Simulation summary

* a Si dangling bond (backed by three N) near the interface of SiO2 on Si3N4, 6.8 Å into the amorphous Si3N4 from interface 1: DFT (r2SCAN) (remark: one site in one model; a metastable level in HSE06; the glass itself may hold the carrier; a nearby site is lower; a lower state of another sort isn't counted; the same calculation in HSE06 missed its lab check) transition level above valence band of amorphous Si3N4 (+1/0) 2.92 eV, transition level above valence band of amorphous Si3N4 (0/-1) 2.69 eV